Relaxed structures from a DFT study of C on O's site next to Si on Hf's site in HfO2 (Pca21); at a 4-fold site of O

They can include metastable forms, forms that only their symmetry keeps from distorting, and reference structures, such as a clean host or a free molecule. Many lattices were held, and may come from another functional. Learned potentials proposed many of the starting structures, and made any amorphous part.

A supercell with the defect (1 C, 31 Hf, 63 O and 1 Si atoms, charge +1, net moment 1 μB), relaxed in r2SCAN:
96
Lattice="10.4922 0 0 0 5.0301 10.1176 5.2461 -10.0602 0" pbc="T T T"
Hf 5.443 -8.968 0.032
Hf 10.694 -8.909 0.025
Hf 8.126 -6.31 0.043
Hf 13.243 -6.163 0.004
Hf 10.661 -3.841 0.018
Hf 2.816 -1.179 0
Hf 8.044 -1.193 0.02
O 6.62 -5.251 1.037
O 11.902 -5.216 1.28
O 9.28 -4.858 1.271
O 4.025 -4.846 1.278
O 1.406 -0.216 1.27
O 6.664 -0.212 1.315
O 4.044 0.186 1.262
O 9.281 0.152 1.268
O 5.962 -7.912 1.799
O 11.201 -7.894 1.829
O 8.595 -7.206 1.84
O 13.834 -7.227 1.773
O 5.923 -2.905 1.808
O 3.337 -2.153 1.831
O 8.578 -2.191 1.82
O 11.183 -2.874 1.85
Hf 5.061 -6.227 2.495
Hf 7.674 -3.889 2.464
Hf 12.954 -3.827 2.549
Hf 2.459 1.148 2.539
Hf 10.344 -6.187 2.555
Hf 5.096 -1.188 2.554
Hf 10.324 -1.177 2.56
Hf 7.694 1.183 2.568
O 6.477 -5.237 3.701
O 11.724 -5.204 3.804
O 3.858 -4.831 3.787
O 9.088 -4.821 3.783
O 1.239 -0.186 3.804
O 3.86 0.175 3.755
O 9.094 0.189 3.799
O 6.469 -0.198 3.906
O 7.172 -7.887 4.336
O 12.412 -7.875 4.344
O 15.029 -7.188 4.326
O 7.159 -2.878 4.348
O 9.789 -7.18 4.359
O 12.435 -2.841 4.389
O 4.543 -2.16 4.387
O 9.781 -2.142 4.38
Hf 8.041 -6.19 5.049
Hf 13.278 -6.18 5.047
Hf 5.404 -3.882 5.004
Hf 10.683 -3.84 5.063
Hf 8.056 -1.195 5.07
Hf 2.836 -1.092 5.091
Hf 5.367 1.201 5.11
Hf 10.666 1.182 5.063
O 3.858 0.396 6.227
O 6.633 -5.194 6.279
O 11.879 -5.207 6.327
O 9.271 -4.802 6.313
O 14.494 -4.789 6.313
O 11.848 -0.224 6.342
O 9.251 0.221 6.326
O 6.651 -0.177 6.519
O 5.973 2.229 6.846
O 11.234 -2.846 6.892
O 8.547 -2.172 6.879
O 0.693 2.179 6.863
O 3.289 2.945 6.923
O 8.575 2.937 6.862
O 5.85 -2.946 6.977
O 3.455 -2.079 7.023
Hf 10.303 -6.181 7.571
Hf 15.577 -6.175 7.564
Hf 7.719 -3.882 7.592
Hf 12.918 -3.886 7.611
Hf 10.306 -1.155 7.582
Hf 2.461 1.165 7.582
Hf 7.756 1.278 7.627
Si 4.933 -1.819 7.769
C 6.096 -0.386 7.83
O 6.484 -5.248 8.848
O 11.747 -5.245 8.865
O 9.106 -4.816 8.851
O 14.354 -4.845 8.862
O 11.658 -0.176 8.864
O 9.007 0.133 8.864
O 3.752 0.24 8.934
O 4.586 -2.207 9.346
O 7.172 -2.891 9.413
O 12.442 -2.873 9.412
O 9.838 -2.198 9.405
O 7.145 2.094 9.437
O 9.741 2.826 9.354
O 4.557 2.892 9.408
O 1.896 2.183 9.45
Hf 5.338 1.148 10.031

A supercell with the defect (1 C, 31 Hf, 63 O and 1 Si atoms, charge +1, net moment 1 μB), relaxed in HSE06:
96
Lattice="10.4922 0 0 0 5.0301 10.1176 5.2461 -10.0602 0" pbc="T T T"
Hf 5.446 -8.963 0.038
Hf 10.695 -8.904 0.034
Hf 13.245 -6.161 0.013
Hf 10.666 -3.834 0.026
Hf 2.818 -1.182 0.007
Hf 8.045 -1.195 0.029
Hf 8.131 -6.316 0.051
O 6.637 -5.236 1.034
O 11.916 -5.204 1.285
O 4.039 -4.858 1.284
O 9.294 -4.868 1.274
O 1.42 -0.203 1.272
O 6.677 -0.201 1.322
O 9.297 0.14 1.268
O 4.059 0.175 1.264
O 5.971 -7.9 1.788
O 11.21 -7.882 1.819
O 8.607 -7.218 1.831
O 13.843 -7.239 1.762
O 5.931 -2.895 1.797
O 11.194 -2.862 1.839
O 3.346 -2.164 1.82
O 8.586 -2.202 1.808
Hf 5.059 -6.235 2.506
Hf 7.673 -3.887 2.468
Hf 2.459 1.153 2.547
Hf 10.345 -6.187 2.564
Hf 12.955 -3.821 2.56
Hf 5.097 -1.192 2.561
Hf 10.324 -1.179 2.565
Hf 7.693 1.191 2.577
O 6.462 -5.225 3.702
O 11.712 -5.192 3.811
O 3.846 -4.84 3.795
O 9.074 -4.834 3.785
O 1.227 -0.175 3.807
O 3.846 0.162 3.754
O 9.082 0.177 3.798
O 6.458 -0.188 3.915
O 7.163 -7.877 4.326
O 12.402 -7.861 4.33
O 9.779 -7.191 4.349
O 15.018 -7.2 4.315
O 7.148 -2.868 4.335
O 12.424 -2.83 4.378
O 4.533 -2.171 4.377
O 9.771 -2.152 4.368
Hf 5.402 -3.881 5.01
Hf 8.041 -6.194 5.058
Hf 13.276 -6.183 5.058
Hf 10.683 -3.834 5.075
Hf 8.057 -1.202 5.07
Hf 2.833 -1.092 5.095
Hf 5.362 1.209 5.117
Hf 10.664 1.185 5.071
O 3.857 0.392 6.224
O 6.644 -5.185 6.281
O 11.891 -5.195 6.334
O 9.282 -4.812 6.317
O 14.506 -4.801 6.319
O 11.854 -0.216 6.346
O 9.258 0.21 6.325
O 6.658 -0.169 6.532
O 5.98 2.239 6.832
O 11.242 -2.836 6.884
O 8.556 -2.183 6.865
O 0.703 2.189 6.851
O 3.3 2.936 6.913
O 8.585 2.923 6.852
O 5.857 -2.938 6.966
O 3.462 -2.086 7.013
Hf 10.304 -6.184 7.579
Hf 15.577 -6.18 7.573
Hf 7.72 -3.878 7.6
Hf 12.919 -3.882 7.624
Hf 10.307 -1.156 7.588
Hf 2.465 1.166 7.587
Hf 7.756 1.28 7.637
Si 4.935 -1.818 7.762
C 6.092 -0.378 7.82
O 6.473 -5.237 8.851
O 11.737 -5.232 8.871
O 14.343 -4.857 8.866
O 9.095 -4.828 8.853
O 11.65 -0.166 8.868
O 8.996 0.121 8.863
O 3.744 0.237 8.944
O 4.584 -2.217 9.332
O 9.732 2.813 9.343
O 7.171 -2.884 9.405
O 12.437 -2.861 9.404
O 9.832 -2.208 9.394
O 7.135 2.106 9.426
O 1.888 2.195 9.437
O 4.549 2.882 9.397
Hf 5.338 1.151 10.038

A supercell with the defect (1 C, 31 Hf, 63 O and 1 Si atoms, charge +1, net moment 1 μB), relaxed in PBEsol:
96
Lattice="10.4922 0 0 0 5.0301 10.1176 5.2461 -10.0602 0" pbc="T T T"
Hf 5.444 -8.972 0.03
Hf 10.692 -8.911 0.024
Hf 8.123 -6.306 0.033
Hf 13.24 -6.166 0.004
Hf 10.661 -3.843 0.012
Hf 2.818 -1.181 -0.001
Hf 8.046 -1.189 0.022
O 6.616 -5.253 1.048
O 11.896 -5.218 1.282
O 9.274 -4.854 1.272
O 4.021 -4.842 1.273
O 1.405 -0.22 1.274
O 6.662 -0.212 1.323
O 4.043 0.184 1.267
O 9.278 0.156 1.274
O 5.959 -7.914 1.798
O 11.198 -7.895 1.827
O 8.593 -7.205 1.832
O 13.829 -7.221 1.778
O 5.922 -2.906 1.803
O 11.182 -2.875 1.843
O 3.336 -2.15 1.831
O 8.579 -2.188 1.821
Hf 5.061 -6.223 2.49
Hf 10.339 -6.183 2.548
Hf 7.668 -3.888 2.459
Hf 12.951 -3.827 2.544
Hf 2.457 1.148 2.535
Hf 5.095 -1.189 2.554
Hf 10.322 -1.176 2.558
Hf 7.691 1.185 2.569
O 6.477 -5.238 3.709
O 11.724 -5.206 3.805
O 3.86 -4.828 3.786
O 9.088 -4.819 3.786
O 1.24 -0.188 3.808
O 3.859 0.179 3.759
O 9.094 0.191 3.804
O 6.467 -0.198 3.919
O 7.172 -7.887 4.333
O 12.41 -7.875 4.345
O 15.029 -7.185 4.323
O 7.157 -2.877 4.342
O 9.787 -7.179 4.353
O 12.431 -2.843 4.383
O 4.54 -2.158 4.385
O 9.78 -2.141 4.378
Hf 8.04 -6.187 5.046
Hf 13.28 -6.177 5.041
Hf 5.404 -3.88 5.003
Hf 10.683 -3.843 5.06
Hf 8.061 -1.196 5.069
Hf 2.836 -1.092 5.087
Hf 5.365 1.207 5.107
Hf 10.667 1.184 5.059
O 3.868 0.383 6.235
O 6.631 -5.193 6.285
O 11.875 -5.211 6.329
O 9.267 -4.801 6.317
O 14.493 -4.788 6.315
O 11.849 -0.222 6.345
O 9.252 0.223 6.33
O 6.662 -0.18 6.55
O 5.974 2.224 6.848
O 11.233 -2.848 6.888
O 8.549 -2.171 6.878
O 0.694 2.179 6.861
O 3.292 2.94 6.914
O 8.575 2.943 6.857
O 5.849 -2.941 6.973
O 3.439 -2.084 7.019
Hf 10.3 -6.182 7.568
Hf 15.576 -6.172 7.56
Hf 7.715 -3.88 7.592
Hf 12.914 -3.889 7.61
Hf 10.306 -1.155 7.578
Hf 2.461 1.161 7.578
Hf 7.764 1.288 7.636
Si 4.923 -1.801 7.775
C 6.11 -0.378 7.842
O 6.486 -5.254 8.853
O 11.745 -5.25 8.871
O 9.105 -4.818 8.856
O 14.355 -4.845 8.866
O 11.664 -0.182 8.867
O 9.021 0.138 8.869
O 3.761 0.221 8.922
O 9.74 2.826 9.347
O 7.168 -2.895 9.411
O 12.438 -2.878 9.412
O 4.577 -2.21 9.361
O 9.834 -2.199 9.4
O 7.15 2.093 9.446
O 1.901 2.174 9.447
O 4.554 2.885 9.402
Hf 5.344 1.139 10.017

A supercell with the defect (1 C, 31 Hf, 63 O and 1 Si atoms, charge +1, net moment 1 μB), relaxed in RPBE:
96
Lattice="10.4922 0 0 0 5.0301 10.1176 5.2461 -10.0602 0" pbc="T T T"
Hf 5.441 -8.978 0.024
Hf 10.69 -8.913 0.016
Hf 8.11 -6.294 0.01
Hf 10.657 -3.848 0.003
Hf 8.043 -1.189 0.013
O 6.588 -5.276 1.032
O 11.876 -5.235 1.268
O 4.001 -4.825 1.252
O 9.251 -4.839 1.257
O 1.389 -0.236 1.264
O 6.647 -0.226 1.312
O 4.026 0.199 1.257
O 9.258 0.172 1.266
O 5.938 -7.934 1.82
O 8.567 -7.183 1.841
O 13.809 -7.202 1.8
O 5.906 -2.925 1.82
O 8.56 -2.169 1.844
O 11.179 -7.914 1.851
O 11.162 -2.894 1.865
O 3.319 -2.132 1.852
Hf 5.061 -6.217 2.475
Hf 10.331 -6.184 2.536
Hf 7.668 -3.888 2.452
Hf 12.95 -3.832 2.531
Hf 5.095 -1.19 2.546
Hf 2.458 1.148 2.526
Hf 10.321 -1.174 2.552
Hf 7.69 1.181 2.564
O 6.492 -5.253 3.697
O 11.738 -5.223 3.79
O 3.874 -4.816 3.768
O 9.103 -4.804 3.774
O 1.255 -0.203 3.798
O 3.876 0.196 3.753
O 9.108 0.204 3.796
O 6.479 -0.214 3.909
O 15.047 -7.167 4.342
O 9.802 -7.164 4.371
O 7.174 -2.894 4.365
O 12.452 -2.863 4.406
O 4.558 -2.142 4.402
O 9.796 -2.125 4.399
O 1.941 2.157 4.352
O 7.182 2.161 4.375
Hf 8.039 -6.184 5.037
Hf 13.282 -6.176 5.03
Hf 5.404 -3.878 4.996
Hf 10.684 -3.848 5.047
Hf 8.058 -1.194 5.068
Hf 2.839 -1.093 5.081
Hf 5.366 1.198 5.103
Hf 10.667 1.182 5.05
O 3.869 0.383 6.235
O 6.616 -5.203 6.274
O 11.862 -5.225 6.316
O 9.254 -4.788 6.304
O 14.478 -4.772 6.301
O 11.842 -0.235 6.332
O 9.239 0.236 6.32
O 6.646 -0.197 6.542
O 11.221 -2.863 6.904
O 8.536 -2.157 6.899
O 0.676 2.161 6.883
O 5.955 2.205 6.874
O 3.272 2.955 6.934
O 8.558 2.962 6.879
O 5.834 -2.944 6.994
O 3.433 -2.065 7.047
Hf 10.299 -6.178 7.561
Hf 15.577 -6.17 7.552
Hf 7.711 -3.881 7.584
Hf 12.916 -3.891 7.598
Hf 10.307 -1.155 7.57
Hf 2.462 1.16 7.571
Hf 7.759 1.282 7.62
Si 4.92 -1.794 7.794
C 6.129 -0.399 7.863
O 6.499 -5.271 8.843
O 9.118 -4.802 8.846
O 11.757 -5.264 8.859
O 14.367 -4.83 8.855
O 11.677 -0.194 8.854
O 3.781 0.211 8.891
O 9.035 0.155 8.857
O 7.177 -2.91 9.427
O 12.452 -2.897 9.431
O 4.594 -2.19 9.388
O 9.847 -2.179 9.421
O 9.76 2.848 9.373
O 4.571 2.898 9.422
O 7.168 2.071 9.462
O 1.921 2.15 9.471
Hf 5.345 1.13 9.995
Hf 13.237 -1.136 10.109
Hf 2.817 3.849 10.11
